HfCu₂TeSe₂ (C2/m)
functional: HSE06
calculated energy band gap: 0.84 eV